Calculated properties

Crystal, Space group, Case, Functional, Remark, net unpaired spin inside the atomic Voronoi polyhedron [electrons], Atomic s spin population ρs (PAW sphere) [electrons], p-projected spin magnetization within the atom's PAW sphere [electrons], d-projected spin magnetization within the atom's PAW sphere [electrons]
Si2N2O (disilicon dinitride oxide), "Cmc21, orthorhombic", "O vacancy, charge +1, spin 1/2, about Cs symmetry, nucleus: Si with 3 N at 1.69 to 1.70 Å, with the most spin, mean of 2 alike", HSE, this charge is never the stable one, 0.308, 0.019, 0.057, 0.017